DFT results

crystal & space group & functional & Yb spin magnetic moment m_s [μB] \\
\hline
NaP2S6Yb & P-1, no. 2 & revPBE & 0.50 \\